First-principles data

## Hf3Ti3Mo2WCu3 [Imm2]
r2SCAN+rVV10+SOC results
remark: doubtful: it includes the strain energy of another functional's geometry
enthalpy of mixing ΔH_mix from the F-43m end members HfTiMoCu and HfTiWCu: -1.611 meV per atom